First-principles data

| compound | case | method | remark | isotropic ²⁹Si hyperfine parameter A_iso [MHz] | anisotropic HF interaction constant b for ²⁹Si (defined by A∥ = a + 2b) [MHz] |
|---|---|---|---|---|---|
| Si | (V_Si–N_Si) defect complex, charge 0, spin 1/2, about Cs symmetry, nucleus: Si with 4 Si at 2.34 to 2.38 Å, 5.9 Å from the atom with the most spin, mean of 2 alike | PBEsol on HSE06 geometries | the isotropic part lacks core polarization | -17.4 | -3.76 |